DFT results

WC run on NaYSeTe (space group R3m) finished: mean electron mass = 0.46 m_e
PBEsol run on ordered LiTa0.5Nb2.5O8 (space group P1) finished: lowest optical phonon at the zone centre (negative if imaginary) = 67.75 cm⁻¹, mean electronic relative permittivity = 5.653, long-wavelength refractive index (mean over directions) = 2.378
SCAN run on ordered InSb0.5As0.5 (space group P3m1) finished: volume = 31.5 Å³/atom
HSE06 run on HfWIn4 (space group F-43m) finished: lowest optical phonon at the zone centre (negative if imaginary) = -75.10 cm⁻¹
r²SCAN+D3(BJ) run on ordered LiMgIn0.5Ga0.5O3 (space group C2) finished: hole mass (harmonic mean over directions) = 1.196 m_e
HSE06 run on ordered CdPbAs0.5PSb0.5 (space group C2) finished: density of states within about 0.2 eV of the Fermi level = 0.019 states/eV per atom
PBEsol run on Mg2Cd4S3Se3 (space group P3m1) finished: elastic Debye temperature = 213.8 K
r²SCAN run on Heusler HfAu2In (remark: doubtful) finished: mean Fermi velocity = 8.440 10⁵ m/s
r²SCAN run on La3Se2SF3 (space group R32) finished: volume = 20.9 Å³/atom
PBEsol run on RbClF2 (space group R-3m) (remark: without LO-TO splitting) finished: top optical phonon = 458 cm-1
WC run on NiSiP (space group F-43m) finished: density of states within about 0.2 eV of the Fermi level = 0.579 states/eV per atom, mean Fermi velocity = 5.342 10⁵ m/s
TM run on HfPdZn2 (space group F-43m) finished: volume = 15.5 Å³/atom